| compound | theory | remark | result |
|---|---|---|---|
| individual Pd atom on the (111) surface of Rh | GGA-PBEsol | - | shortest interatomic distance to Rh at the equilibrium adsorption site (lowest in energy) 2.56 Å; height above the topmost atom of the clean surface at the most stable adsorption site 2.04 Å; Bader charge at the lowest-energy site -0.02 e; magnitude of the adatom's Hirshfeld magnetic moment (spin only) at the lowest-energy site 0.00 μB; energy of the hcp hollow relative to the fcc hollow 0.037 eV |
| adsorbed Ru monomer on a pseudomorphic Rh double layer on Cu(111) | r²SCAN+rVV10 | a lower site may have been missed; probably depends on the cell's size; functionals disagree on its spin; the slab's magnetism may be an artefact; the added element's arrangement is assumed | adatom–Rh bond length (shortest) at the lowest-barrier diffusion transition state 2.42 Å; perpendicular height at the transition state for the most favourable hop, referenced to the clean surface's highest atom 1.52 Å; QTAIM (Bader) charge at the saddle point of the lowest-barrier hop 0.28 e; abs(m_s) of the adatom from Hirshfeld partitioning, saddle point of the lowest-barrier hop 2.38 μB |